Computed values

Formula	Method	Remark	Adatom jump rate per path on the terrace at 25 °C [s⁻¹]	Adatom jump rate per path on the terrace at 100 °C [s⁻¹]	Adatom jump rate per path on the terrace at 250 °C [s⁻¹]	Adatom jump rate per path on the terrace at 400 °C [s⁻¹]
single Al adatom at a close-packed step on vicinal V(110)	transition-state theory on r²SCAN+rVV10 with PBEsol's prefactor	this method missed its lab check on barriers; the program warned about an electronic state	8.8e+08	4.3e+09	2.7e+10	7.4e+10